Simulation summary

## the reaction CH3CH2I* → CH3CHI* + H* on Ir(111) precovered with 1.9 (Cp) per nm², 1.61 nm² cell
r2SCAN+rVV10//rev-vdW-DF2 results
remark: the same calculation in rev-vdW-DF2 missed its lab check on clean surfaces' barriers; the layer has a lower arrangement that the search missed; the clean surface's cell may differ in width; further bonds break past the saddle
change in apparent activation energy relative to the clean surface, both measured from the gas phase: 0.48 eV